Simulation summary

At the HSEsol level, Sc on Hf's site next to Ta on Hf's site in monoclinic HfO2 (P21/c) (in its lowest form at each charge) (remark: the supercell may bias an open shell's anisotropy; not checked against measurements) shows a lowest eigenvalue of the elastic dipole tensor in charge state +1, with the Fermi level at the VBM (positive for lattice expansion) of -9.1 eV, an intermediate principal component of the defect elastic dipole in charge state +1, Fermi energy at the valence-band maximum, positive for a defect that expands the host of -4.5 eV and a maximum principal elastic dipole, charge +1, E_F − E_VBM = 0 (positive for expansion) of -2.9 eV. According to r2SCAN+rVV10, polar orthorhombic Hf0.5Zr0.5O2 with Ce substituting for 12.5% of the cations ((111) film, -2% biaxial strain, Hf14Zr14Ce4O64 SQS cell, homogeneous polarization switching via Pbcm with O crossing the cation planes) has a V/N_cation at the transition state of 33.19 Å3 and a calculated band-gap energy (at the transition state) of 2.34 eV.